First-principles data

Cs2NiCl5 [I4mm], (100) surface, 7.2 Å film | r2SCAN+rVV10 (remark: doubtful: it includes the strain energy of another functional's geometry) | surface energy γ: 0.19 J m⁻²
trigonal Al$_6$Cu$_2$AgNi [P3m1], Fe dopant on a Ni site, 1 in every 4 substituted | DFT-r2SCAN | a-axis lattice constant: 4.152 Å | unit-cell parameter c: 10.02 Å | average of the 11 shortest interatomic distances from the doping site: 2.578 Å | volumetric strain based on volume per atom: -0.057 %
orthorhombic ordered Ta$_{0.25}$Nb$_{0.75}$Mo [Pmmm], neutral Mo vacancy defect (next to 6 Nb and 2 Ta), pure-element reservoirs, 32-atom supercell | DFT-r2SCAN | defect formation energy: 3.30 eV
indium monoantimonide-IV [Cmcm], Ge dopant on a Sb site (6-fold site), 1 in every 12 substituted | DFT-PBEsol (remark: doubtful) | substitution energy E$_{sub}$: 0.53 eV
InAl4P2As3 [Cm], (010) surface, 4.0 Å film | HISS | calculated smallest valence-to-conduction band gap at the same k-point: 3.139 eV
Zr2RuZn3 [R-3m], neutral Zn vacancy, 24-atom cell, from the pure elements | DFT-HSE06 (remark: doubtful: it includes the strain energy of another functional's geometry) | defect formation energy: 2.02 eV
rhombohedral Tl$_2$ScRbCl$_6$ [R3] | DFT-r2SCAN | a-axis lattice constant: 7.793 Å | unit-cell parameter c: 18.40 Å
orthorhombic WSTe [Pmma], two-dimensional (2D) nanosheet, number of layers: 3 | DFT (LDA) | calculated band-gap energy: 0.92 eV
tetragonal Pt$_8$Hf [I4/mmm], (100) surface, 4.2 Å thick layer | DFT-HSE06 (remark: doubtful: it includes the strain energy of another functional's geometry) | surface energy γ: 2.33 J m⁻²
Sc2TiB6 [P6/mmm], (10-10) surface, 18.5 Å film | r2SCAN+D3(BJ)-ATM | density of states within about 0.2 eV of the Fermi energy: 0.298 states/eV per atom
tetragonal AlIn$_2$Zr$_3$ [P4/mmm], Zn dopant on an Al site, 1 in every 4 substituted | DFT-HSE06 (remark: doubtful: it includes the strain energy of another functional's geometry) | substitution energy E$_{sub}$: 0.56 eV
rhombohedral AgYSSe [R$\bar{3}$m] | DFT (LDA) | frequency of the lowest Γ-point optical mode (negative values denote imaginary frequencies): 53.99 cm-1
triclinic IrGeSe [P$\bar{1}$], neutral Ge-on-Ir antisite defect, 36-site supercell | DFT-r2SCAN | average outward movement of the atoms coordinating the defect site: 0.102 Å | maximum host-atom displacement: 0.161 Å
Pb4Se3Te [P21/m], (001) surface, 10.1 Å film | BLYP (remark: doubtful: it includes the strain energy of another functional's geometry) | surface energy γ: 0.24 J m⁻²
orthorhombic HgK$_2$Te$_2$ [Ibam], Bi dopant on a Te site, 1 in every 12 substituted | DFT (LDA) | net spin magnetic moment per cell: 1 Bohr magnetons | maximum atom-resolved spin moment: 0.791 Bohr magnetons
FeCoNi3 [I4mm], (110) surface, 5.2 Å film | DFT (LDA) (remark: doubtful: it includes the strain energy of another functional's geometry) | surface energy γ: 3.37 J m⁻²
InGaB2P4 [Amm2], neutral P-on-Ga antisite, 32-atom cell, from the pure elements | r2SCAN+SOC (remark: doubtful: it includes the strain energy of another functional's geometry) | defect formation energy: 2.58 eV
hexagonal In$_2$Rh [P$\bar{6}$2m], (10$\bar{1}$0) surface, 6.4 Å thick layer | DFT-HSE06 (remark: doubtful) | density of states within about 0.2 eV of the Fermi energy: 0.552 states/eV per atom
Sc2BiS [R-3m], (11-20) surface, 5.7 Å film | HLE17 | WF: 4.47 eV
monoclinic Al$_5$Ni$_4$Co [C2/m], (110) surface, 7.6 Å thick layer | DFT-r2SCAN | ⟨d$_{NN}$⟩: 2.382 Å | height difference between the highest and lowest nuclei in the film: 6.727 Å | shortest interatomic distance: 2.289 Å
cubic Al$_2$NiW [Fm$\bar{3}$m], Mn dopant on a Ni site, Mn doping level: 25% | DFT-PBEsol (remark: doubtful) | net spin magnetic moment per cell: 3.62 Bohr magnetons
orthorhombic InTi$_2$Hf$_3$ [Cmmm] | DFT-PBEsol | atomic volume: 19.7 Å^3/atom
BaCaAsF [P4/nmm], (100) surface, 9.4 Å film | DFT-HSE06 | calculated smallest valence-to-conduction band gap at the same k-point: 1.662 eV
monoclinic Pb$_5$SnS$_3$TeSe$_2$ [Cm] | DFT-r2SCAN | E$_f$: -0.58 eV/atom
Al$_4$CoY$_2$Ge$_2$, (001)-oriented film, thickness t ≈ 10 Å (ordered-cell indices) | DFT-PBEsol | a-axis lattice constant: 4.084 Å | ⟨d$_{NN}$⟩: 2.612 Å | distance between the outermost atomic planes: 6.892 Å
trigonal AgCo$_2$ [P$\bar{3}$m1] | DFT-r2SCAN | atomic volume: 13.0 Å^3/atom
tetragonal Al$_4$RhSrSi$_2$ [P4/mmm], Hg dopant on an Al site, 1 in every 16 substituted | optB88-vdW | density of states within about 0.4 eV of the Fermi energy: 0.241 states/eV per atom
ScOCl [Pmmn], sheet, 1 layer | SG4 | electron effective mass m*: 1.19 m_0
tetragonal yttrium digermanate | SevenNet-0+D3(BJ) (machine-learned potential) | elastic stiffness c44: 36.74 GPa | ν (Hill average): 0.330 | longitudinal sound speed in the polycrystalline material: 6.456 km s⁻¹ | transverse acoustic velocity v$_T$ in polycrystalline form: 3.255 km s⁻¹ | elastic Debye temperature θ$_D$: 458.9 K
WCo [R-3m], (11-20) surface, 4.0 Å film | CHGNet 0.3.0 (machine-learned potential) | surface energy γ: 2.29 J m⁻²
Co2NiAl3 [P3m1], (11-20) surface, 4.0 Å film | DFT-PBEsol | density of states within about 0.2 eV of the Fermi energy: 0.909 states/eV per atom | degree of spin polarisation around E$_F$: -36.72 % | maximum atom-resolved spin moment: 1.699 Bohr magnetons
tetragonal Co$_8$RhS$_8$ [I4/mmm], P dopant on a S site (5-fold site), 1 in every 16 substituted | DFT-r2SCAN | substitution energy E$_{sub}$: 0.09 eV